[DFT-HSE06] K2AlH5 (P4/mmm): calculated minimum direct band gap = 3.705 eV, polycrystalline shear modulus in the Voigt-Reuss-Hill approximation = 15.19 GPa, Hill Young's modulus EH = 36.73 GPa, elastic constant C11 = 43.99 GPa, elastic constant C12 = 1.58 GPa, elastic constant C13 = 10.35 GPa
[DFT-HSE06] Ag4HgGe2Te7 (Cc): calculated minimum direct band gap = 0.669 eV
[DFT (LDA)] CsAlS2 (C2/c), uniaxial [010] strain of -2.25%: calculated minimum direct band gap = 3.567 eV
[HSEsol] C2N4O4Te3 (C2/c), uniaxial [100] strain of +2%: calculated minimum direct band gap = 1.290 eV
[DFT-HSE06] CdTiTeO6 (P-31c): calculated minimum direct band gap = 4.313 eV
[DFT (LDA)] C16H4Cl4N4 (P-1), at 2 GPa: calculated minimum direct band gap = 1.506 eV
[mBJ] ordered Mg0.5Zn0.375Cd0.125Se (C2), uniaxial [001] strain of +4.5%: calculated minimum direct band gap = 3.048 eV
[evGW0@r2SCAN] TlVF8 (Amm2), uniaxial [001] strain of +1%: calculated minimum direct band gap = 5.653 eV
[DFT-PBEsol] SrBi2O6 (P-31m), +1% uniaxial strain along [11-20]: calculated minimum direct band gap = 1.496 eV
[r2SCAN0] vacancy-ordered double perovskite cesium tellurium bromide, uniaxial [001] strain of +1.5%: calculated minimum direct band gap = 3.812 eV
[DFT-HSE06] SrMg2As2O8 (P-3): calculated minimum direct band gap = 5.663 eV
[vdW-DF3-opt1] Cd3S2Se (P63mc): calculated minimum direct band gap = 0.633 eV
[HISS+SOC] CsRbNiC2 (P-6m2), on the lattice of CsRbPtC2: calculated minimum direct band gap = 2.229 eV
[HSE06+D3] C5H14ClN3 (P21/c), at a pressure of 4 GPa: calculated minimum direct band gap = 5.895 eV
[HSEsol] C4H9N7 (P21/m), at a pressure of 2 GPa: calculated minimum direct band gap = 6.357 eV, directionally averaged hole effective mass (harmonic mean) = 4.241 m_e
[HISS+SOC] ScTaS4 (P2/m), +1.6% (100) biaxial strain: calculated minimum direct band gap = 1.317 eV
[DFT-HSE06] ordered MgS0.5Se0.5 (I41/amd): calculated minimum direct band gap = 3.193 eV
[GW (G0W0 from r2SCAN)] SrGe3Te4 (Pm), keeping the BaGe3Te4 lattice: calculated minimum direct band gap = 1.013 eV, median of the optical transition energies = 3.244 eV
[mBEEF] BaPd2S4 (P21/m): calculated minimum direct band gap = 1.562 eV
[DD-RSH-CAM] C4H6Cl10Si4 (P-1), at a pressure of 8 GPa: calculated minimum direct band gap = 7.594 eV
[DFT-r2SCAN] ordered RuSi0.75Ge0.25 (R3), uniaxial [1-100] strain of -2.4%: calculated minimum direct band gap = 0.330 eV
[LAK] Pb2CdS3 (Immm): calculated minimum direct band gap = 1.937 eV
[DD-PBE0] Sr4CdS5 (I4/mmm): calculated minimum direct band gap = 2.890 eV
[DFT-r2SCAN] ordered Hg0.25Zn0.75S0.75Se0.25 (P3m1): calculated minimum direct band gap = 0.680 eV
[DFT-HSE06] MgZn2SSe2 (Cmc21): calculated minimum direct band gap = 3.211 eV
[rSCAN] VNbTaO6 (P42nm), ferromagnetic (001) sheets with alternating magnetization (remark: doubtful: the gap is so narrow that the bands may be crossed or inverted): calculated minimum direct band gap = 0.216 eV
[DFT-HSE06] ordered Hg0.6Cd0.4S (R3m), keeping the Pb3Cd2S5 lattice: calculated minimum direct band gap = 0.675 eV
[DD-RSH-CAM] Li2UO4 (lithium uranate) (I4/mmm): calculated minimum direct band gap = 6.523 eV
[DFT-HSE06] LiH2OCl (Pmma): calculated minimum direct band gap = 6.900 eV
[r2SCAN+rVV10] ScGe2BiTe5 (P3m1): calculated minimum direct band gap = 0.716 eV
[DFT-HSE06] ordered Ga0.2In0.8As0.4Sb0.6 (I-4m2), uniaxial [100] strain of +1%: calculated minimum direct band gap = 0.159 eV
[DFT-PBEsol] BaZn2As2 (P-3m1), -2% biaxial strain in the (0001) plane: calculated minimum direct band gap = 0.451 eV